Calculated properties

| Crystal | Space group | Method | Remark | Result |
|---|---|---|---|---|
| UAu2CsI8 | C2/m, No. 12 | r²SCAN+rVV10 | - | first-neighbor distance r(Au–I) 2.57 Å; first-neighbor distance r(U–I) 2.92 Å; first-neighbor distance r(Cs–I) 3.85 Å |
| Ca2Rh5InGa2 | P4/mbm | r²SCAN | - | atomic volume 17.1 Å³/atom |
| AgLa3N3 | P4/mmm, No. 123 | r²SCAN | metallic, and in good metals electrons carry most of the heat | electronic thermal conductivity from the Wiedemann–Franz law at 300 K 20 W/(m K); ratio of bulk modulus to shear modulus 1.91; longitudinal sound velocity 5.24 km/s; S-wave velocity VS 2.91 km/s; Debye velocity 3.24 km/s; θD 364 K; amorphous limit of the lattice thermal conductivity 0.88 W/(m K) |
| PuUY2O8 | Pmmm, No. 47 | r²SCAN | - | magnetic moment per atom 0.33 μ_B/atom |
| V2TlRb3Cl9 | C2/m, No. 12 | r²SCAN+U+rVV10 | - | electron mass 19° off the [101] direction 16 m_e |
| Np3MgK4O12 | Im-3m, No. 229 | HSE06 | - | calculated band gap 3.67 eV |
| RhY6As2 | P-62m, No. 189 | r²SCAN+rVV10 | - | first-neighbor distance r(Y–Rh) 2.84 Å; first-neighbor distance r(Y–As) 3.05 Å |
| rubidium metaphosphate (RbPO3) | Pnma, No. 62 | r²SCAN | - | average Rb Bader charge 0.91 e; average P Bader charge 3.85 e; average O Bader charge -1.58 e |
| Al3CoY2 | P6_3/mmc, No. 194 | r²SCAN | - | electric field gradient Vzz at Y 3.76 ×10²¹ V/m²; electric field gradient asymmetry η at the yttrium nucleus 0.18; electric field gradient Vzz at Co 2.71 ×10²¹ V/m²; electric field gradient asymmetry η at the cobalt nucleus 0.93; Co quadrupolar coupling magnitude 27.6 MHz; maximum cobalt nuclear quadrupole resonance (NQR) frequency 5.36 MHz |
| MnNa5O4 | Pmn2_1, No. 31 | r²SCAN+U | - | average Na Bader charge 0.84 e; average Mn Bader charge 1.59 e; average O Bader charge -1.45 e |
| GaIr2Zr2 | C2/c, No. 15 | r²SCAN | - | real part of the relative permittivity at 633 nm 3.0; Im(ε) at 633 nm 22 |
| Cu2Gd2O2TeS | P4mm, No. 99 | r²SCAN | - | ΔHf -2.09 eV/atom |
| La2ThRe2N6 | I4/mmm | r²SCAN | - | average La Bader charge 1.89 e; average Th Bader charge 2.31 e; average Re Bader charge 1.60 e; average N Bader charge -1.55 e |
| Ga4Ti2La | I4/mmm, No. 139 | r²SCAN | - | calculated band gap 0.00 eV |
| Al4RuBa | Pmma, No. 51 | r²SCAN | - | average Ba Bader charge 1.14 e; average Ru Bader charge -4.62 e; average Al Bader charge 0.87 e |
| GaAg3Sc4 | R-3m, No. 166 | r²SCAN | - | real part of the relative permittivity at 633 nm 0.45; Im(ε) at 633 nm 11 |
| NbY2La3N6 | C2/m, No. 12 | r²SCAN | - | electric field gradient Vzz at Y 3.60 ×10²¹ V/m²; electric field gradient asymmetry η at the yttrium nucleus 0.19; electric field gradient Vzz at Nb 2.91 ×10²¹ V/m²; electric field gradient asymmetry η at the niobium nucleus 0.47; Nb quadrupolar coupling magnitude 22.5 MHz; maximum niobium nuclear quadrupole resonance (NQR) frequency 3.68 MHz |
| SrZnO2 | R-3m | r²SCAN | - | G 13.8 GPa; Young's modulus 38.7 GPa; Poisson's ratio (μ) 0.40; calculated density 4.10 g/cc; bulk modulus (K) 59.7 GPa; universal anisotropy 12 |
| Zn12Hf | I4/mmm, No. 139 | r²SCAN | - | average Bader volume per Hf atom 16.7 Å³; average Bader volume per Zn atom 14.3 Å³ |
| ScBiS2 | P3m1, No. 156 | r²SCAN+rVV10 | - | interband contribution to ε2 at 3 eV 11; interband contribution to ε2 at 5 eV 6.3 |
| PdMgBi2O6 | P2_1/c, No. 14 | r²SCAN shifted to the HSE06 gap | - | refractive index extrapolated to infinite wavelength 2.65; high-frequency dielectric constant ε∞ 7.03; optical constant n at 589 nm 2.95; long-wavelength refractive-index anisotropy 0.187; double refraction for 589 nm light 0.327; threshold energy for direct absorption of 1 per micrometer 2.36 eV |
| AlCo5Mg2B2 | P4/mbm, No. 127 | r²SCAN | - | real part of the relative permittivity at 633 nm -0.27; Im(ε) at 633 nm 15 |
| TlV(SO4)2 | R-3 | r²SCAN+U | - | convex hull distance ΔE_hull 0.0 meV/atom; calculated density 4.44 g/cc; formation energy with SOC -1.765 eV/atom |
| Zn7Cu5Sr | Imm2, No. 44 | r²SCAN | - | elastic constant C11 181 GPa; elastic constant C12 64.0 GPa; elastic constant C13 60.2 GPa; elastic constant C22 167 GPa; elastic constant C23 36.6 GPa; elastic constant C33 172 GPa |
| CuNi3Sr2As4 | P-4m2, No. 115 | r²SCAN | - | ΔHf -0.69 eV/atom |
| NbGaSr4O8 | P2_1/c, No. 14 | r²SCAN | - | effective mass of electrons 1.80 m_e |
| RbSmSe2 | R-3m | r²SCAN+rVV10 | - | average Bader volume per Rb atom 28.4 Å³; average Bader volume per Sm atom 18.8 Å³; average Bader volume per Se atom 39.0 Å³ |
| LaYW2C3 | Cm | r²SCAN | - | n(La 5d) per atom summed over filled states 2.2; n(La 4f) per atom summed over filled states 0.2; occupied La 4f band centre relative to EF -2.10 eV; n(Y 4d) per atom summed over filled states 2.0; n(W 5d) per atom summed over filled states 4.7; occupied W 5d band centre relative to EF -3.20 eV |
| SiPN3 | Cc, No. 9 | HSE06 | - | calculated band gap 5.40 eV |
| AlNiLa | P2_1/c, No. 14 | r²SCAN | - | ΔHf -0.53 eV/atom |
| Ti4ZnAlC2 | P-6m2 | r²SCAN | - | interband contribution to ε2 at 0.5 eV 33; interband contribution to ε2 at 0.75 eV 25; interband contribution to ε2 at 1 eV 31; interband contribution to ε2 at 1.25 eV 24; interband contribution to ε2 at 1.5 eV 20; interband contribution to ε2 at 2 eV 13 |
| Co2LaSrSi2 | P4mm, No. 99 | r²SCAN | - | N(EF) 0.63 per eV per atom |